Simulation summary

alpha-quartz SiO2 (P3_221, trigonal), (Cu_{i} + Al_{Si}) complex, charge +1, spin 1/2, about C1 symmetry, nucleus: O with 2 Si at 1.63 to 1.66 Å, 2.4 Å from the atom with the most spin by PBEsol on HSE06 geometries -> isotropic ¹⁷O hyperfine constant A_iso -9.53 MHz, ¹⁷O anisotropic HFCC A_aniso (A∥ = A_iso + 2A_aniso) -5.02 MHz, electric quadrupole interaction constant eQV_zz/h of O-17 -4.59 MHz, Voronoi spin population of the atom 0.027 electrons